Simulation summary

revPBE predicts that the (001) surface of α-cristobalite GeO2 (P41212) (9.1 Å film) (remark: doubtful: it includes the strain energy of another functional's geometry) has a specific surface energy of 1.30 J m⁻².
WC predicts that YAlO₃ (yttrium monoaluminate) (R-3c, #167) has a theoretical direct band gap of 5.045 eV.
PW91 predicts that the (11-20) surface of wurtzite InN (P63mc) (7.1 Å film) has an E_vac − E_VBM of 5.44 eV.
TPSS predicts that the (110) surface of ZnSe (zinc(II) selenide) (6.0 Å thin film) (remark: doubtful: it includes the strain energy of another functional's geometry) has a specific surface energy of 0.33 J m⁻². Experimentally, the (110) surface of ZnSe (F-43m) has a surface energy of 0.6 J/m² ((110) face, fracture energy, fracture experiments).
WC predicts that the (10-10) surface of hcp Al (P63/mmc) (7.4 Å film) (remark: doubtful) has a N(E) within ~0.2 eV of EF of 0.481 states/eV per atom.
DFT-PBEsol predicts that the W₃Mo₂ (110) surface (C2/m, #12) (4.2 Å thin film) has a specific surface energy of 3.45 J m⁻².
DFT (LDA) predicts that the Ta₂GeTe (010) surface (Imm2, #44) (7.2 Å thin film) has a N(E) within ~0.2 eV of EF of 0.551 states/eV per atom.
DFT-PBE predicts that a Sn substitutional on As in InGaAsSb (R3m, #160) (14.3% Sn doping) (remark: doubtful) has a total magnetic moment per cell of 0.471 μ_B and a highest spin moment of any atom of 0.057 μ_B.
DFT-PBE gives ZrGe (Fm-3m) a N(E) within ~0.2 eV of EF of 0.248 states/eV per atom and a Fermi-surface average of vF of 4.699 10⁵ m/s.
DFT-PBE predicts that the KLaPdO₃ (100) surface (C2/m, #12) (13.0 Å thin film) has a specific surface energy of 0.50 J m⁻².
DFT (LDA) gives a sheet of CdSn3O4 (Amm2) (1 layer) an energy of cleavage of 0.55 J m⁻².
r2SCAN+rVV10 gives a 2D slab of PbSnSe₃ (P3m1, #156) (3L) a theoretical bandgap of 0.00 eV.
DFT-PBE predicts that neutral interstitial Sb in BaPtSb (P-6m2, #187) (24-site supercell, all Δμ = 0 relative to the elemental phases) has a formation energy E_f of 1.45 eV.
DFT-PBE gives a film with its surfaces parallel to the (10-11) planes of Ni₃S₂ (nickel subsulphide) (thickness ≈ 12 Å, Ga substituted for the outermost Ni) a N(E) within ~0.2 eV of EF of 0.466 states/eV per atom.
DFT-PBE gives CaWO₄ (calcium tungsten oxide) (I4₁/a, #88) a theoretical largest gap near EF of 4.026 eV and a theoretical E_gap (HOMO-LUMO) of 4.026 eV.
vdW-DF-C09 predicts that α-stannous oxide has a N(E) within ~0.4 eV of EF of 0.045 states/eV per atom.
DFT-PBEsol gives CsSeO₄ (I4₁/amd, #141) (remark: doubtful) a N(E) within ~0.4 eV of EF of 0.802 states/eV per atom.
PBE+D3 gives the NaIn₂ (10-11) surface (P6/mmm, #191) (11.1 Å thin film) a N(E) within ~0.2 eV of EF of 0.471 states/eV per atom.
DFT-PBE gives Mg₂SnGeO₄ (Pm, #6) a density ρ of 4.051 g/cm³, a mean nearest-neighbor separation of 2.011 Å, a unit-cell parameter a of 4.938 Å, a lattice parameter b of 3.443 Å, a unit cell dimension c of 7.496 Å and a conventional-cell β of 102.1 °.
DFT-PBEsol predicts that a neutral Si-site vacancy in C11b niobium disilicide (periodic cell with 27 atoms) has a mean outward NN displacement Δr around the defect of 0.016 Å and a largest displacement magnitude among host-lattice atoms of 0.118 Å.
DFT (r2SCAN) gives Ga on a lattice site in hexagonal close-packed zinc metal (1 of 36 replaced) (remark: doubtful: the k-mesh, or the interpolation on it, may be too coarse) an atomic volume change ΔΩ/Ω0 of 1.279 %.
DFT (r2SCAN) predicts that a neutral Cu-site vacancy (site 2 of 2) in enargite-type copper(I) tetrathiophosphate (periodic cell with 32 atoms) has a mean outward NN displacement Δr around the defect of -0.022 Å and a largest displacement magnitude among host-lattice atoms of 0.110 Å.
DFT-PBEsol predicts that neutral Ge on the Si site (site 1 of 4) in SnGe₇Si₄ (P3m1, #156) (periodic cell with 36 atoms) has a mean outward NN displacement Δr around the defect of 0.042 Å and a largest displacement magnitude among host-lattice atoms of 0.043 Å.
DFT-PBE gives the NiFe (110) surface (P4mm, #99) (3.5 Å thin film) a magnetization M of 1.80 μB per atom.
DFT (LDA) gives the Y₂Sc₂InN₅ (100) surface (C2/m, #12) (4.8 Å thin film) a work function φ of 4.00 eV.
DFT-PBE gives the W₂GeSi₃ (010) surface (Amm2, #38) (6.9 Å thin film) a N(E) within ~0.2 eV of EF of 0.691 states/eV per atom.
HSE06@PBE gives a 2D slab of Bi₃SbSe₂Te₄ (Pm, #6) (2L) a theoretical bandgap of 0.75 eV.
DFT (LDA) predicts that the (001) surface of galena (lead sulphide) (11.8 Å thin film) has a specific surface energy of 0.38 J m⁻².
DFT (LDA) gives InGaSe₂ (Pm, #6) (remark: doubtful: the gap is so narrow that the bands may be inverted) an orientationally averaged effective hole mass (harmonic average) of 0.083 m0.
DFT-PBE gives the MgHg₂Te₃ (100) surface (I-4m2, #119) (4.6 Å thin film) a CBM depth below vacuum of 3.79 eV.
DFT (r2SCAN) predicts that a neutral O-site vacancy (site 3 of 4) in SnSiO₄ (Pc, #7) (periodic cell with 24 atoms) has a largest displacement magnitude among host-lattice atoms of 0.507 Å.
r2SCAN+rVV10 predicts that a 2D slab of Sn₂SSe (Amm2, #38) (2L) (remark: doubtful) has a CBM depth below vacuum of 3.49 eV.